DFT results

Compound	Space group	Case	Theory	Result
Cu2SnS3	Fdd2	(010) surface, 5.7 Å film	DFT (r2SCAN)	surface energy 0.50 J/m²
PtCu2(11-20) surface	P-3m1	8.0 Å thick film	DFT (LDA)	density of states within about 0.2 eV of the Fermi level 0.598 states/eV per atom
RhCoNiAl3(11-20) surface	P3m1	8.2 Å thick film	optB88-vdW	net magnetic moment 0.00 μB per atom
Heusler TiCu2Al	-	Zn at the Ti position (Zn_Ti), 1/8 substitution	DFT (r2SCAN)	substitution energy 1.06 eV